[r²SCAN with independent particles and HSE06's gap, where absorption reaches 1 per μm] TaZn2N3 [Cmc2_1], gap: HSE06, wavelength: 589, thickness: 500 (remark: by direct transitions alone, 0.20 eV above the indirect gap): absorption onset (α = 1 μm⁻¹) = 3.82 eV
[an independent-particle absorption spectrum (r²SCAN, shifted to HSE06's gap)] Mn6KO12 [I4/m] (remark: by direct transitions alone, 0.07 eV above the indirect gap): absorption onset (α = 1 μm⁻¹) = 1.51 eV
[r²SCAN with independent particles and HSEsol's gap, where absorption reaches 1 per μm] Li2GeTe3 [Cmc21], gap: own, wavelength: 589, thickness: 500 (remark: by direct transitions alone, 0.53 eV above the indirect gap): absorption onset (α = 1 μm⁻¹) = 1.98 eV
[r²SCAN with independent particles and HSE06's gap, where absorption reaches 1 per μm] ordered Sn0.5Ge0.5O2 [Cmmm] (remark: 0.82 eV above the gap): absorption onset (α = 1 μm⁻¹) = 3.79 eV
[r²SCAN with independent particles and HSE06's gap, where absorption reaches 1 per μm] chalcopyrite ZnSiAs2 [I-42d] (remark: 0.33 eV above the gap): absorption onset (α = 1 μm⁻¹) = 2.11 eV
[r²SCAN with independent particles and HSE06's gap, where absorption reaches 1 per μm] ScCuBa2O4 [P4/mmm], gap: HSE06, wavelength: 589, thickness: 500 (remark: by direct transitions alone, 0.13 eV above the indirect gap): absorption onset (α = 1 μm⁻¹) = 3.58 eV
[r²SCAN+U with independent particles and r²SCAN+U's gap, where absorption reaches 1 per μm] NiAsO3 [P1] (remark: by direct transitions alone, 0.17 eV above the indirect gap): absorption onset (α = 1 μm⁻¹) = 3.33 eV
[r²SCAN+U with independent particles and r²SCAN+U's gap, where absorption reaches 1 per μm] NbCuO3F [P-1]: absorption onset (α = 1 μm⁻¹) = 2.36 eV
[r²SCAN with independent particles and r²SCANh's gap, where absorption reaches 1 per μm] GaInSe3 [P6_1], gap: own, wavelength: 589, thickness: 500: absorption onset (α = 1 μm⁻¹) = 2.55 eV
[r²SCAN+U with independent particles and r²SCAN+U's gap, where absorption reaches 1 per μm] Ti3Fe7O15 [Cc]: absorption onset (α = 1 μm⁻¹) = 1.12 eV
[r²SCAN+U with independent particles and r²SCAN+U's gap, where absorption reaches 1 per μm] Sr2CuP2O8 [C2/m] (remark: by direct transitions alone, 0.07 eV above the indirect gap): absorption onset (α = 1 μm⁻¹) = 2.55 eV
[r²SCAN with independent particles and HSE06's gap, where absorption reaches 1 per μm] zavaritskite (BiOF) [P4/nmm] (remark: 0.65 eV above the gap): absorption onset (α = 1 μm⁻¹) = 5.15 eV
[r²SCAN with independent particles and HSE06's gap, where absorption reaches 1 per μm] GaLa3Se6 [Cmc2_1]: absorption onset (α = 1 μm⁻¹) = 2.72 eV
[r²SCAN with independent particles and HSE06's gap, where absorption reaches 1 per μm] SrGeB2O6 [R-3] (remark: by direct transitions alone, 0.36 eV above the indirect gap): absorption onset (α = 1 μm⁻¹) = 6.88 eV
[r²SCAN with independent particles and HSE06's gap, where absorption reaches 1 per μm] ReMg3H7 [P6_3/mmc] (remark: by direct transitions alone, 0.13 eV above the indirect gap): absorption onset (α = 1 μm⁻¹) = 3.79 eV
[r²SCAN with independent particles and HSE06's gap, where absorption reaches 1 per μm] Mg3Ba2H10 [C2/m] (remark: by direct transitions alone, 0.47 eV above the indirect gap): absorption onset (α = 1 μm⁻¹) = 4.49 eV
[r²SCAN with independent particles and HSE06's gap, where absorption reaches 1 per μm] HfMgN2 [I4_1/amd] (remark: 1.19 eV above the gap): absorption onset (α = 1 μm⁻¹) = 2.99 eV
[r²SCAN with independent particles and G0W0's gap, where absorption reaches 1 per μm] sphalerite-type cadmium(II) selenide, gap: G0W0, wavelength: 589, thickness: 50: absorption onset (α = 1 μm⁻¹) = 1.75 eV
[r²SCAN with independent particles and HSE06's gap, where absorption reaches 1 per μm] Zn2Te3O8 [C2/c], gap: HSE06, wavelength: 589, thickness: 500: absorption onset (α = 1 μm⁻¹) = 4.75 eV
[r²SCAN with independent particles and HSE06's gap, where absorption reaches 1 per μm] ordered Mg0.125Zn0.875O [P3m1], gap: HSE06, wavelength: 532, thickness: 500: absorption onset (α = 1 μm⁻¹) = 2.81 eV
[r²SCAN+U with independent particles and r²SCAN+U's gap, where absorption reaches 1 per μm] Cu3Co3Te2O12 [R-3] (remark: by direct transitions alone, 0.23 eV above the indirect gap): absorption onset (α = 1 μm⁻¹) = 1.76 eV
[r²SCAN+U with independent particles and HSE06's gap, where absorption reaches 1 per μm] AgFe2Mo3O12 [P-1], gap: HSE06, wavelength: 589, thickness: 30: absorption onset (α = 1 μm⁻¹) = 1.23 eV
[r²SCAN with independent particles and HSE06's gap, where absorption reaches 1 per μm] dolomite-type BaTi(BO3)2 [R-3] (remark: 0.35 eV above the gap): absorption onset (α = 1 μm⁻¹) = 4.69 eV
[r²SCAN with independent particles and G0W0's gap, where absorption reaches 1 per μm] wurtzite ZnS [P63mc], gap: G0W0, wavelength: 589, thickness: 500: absorption onset (α = 1 μm⁻¹) = 3.88 eV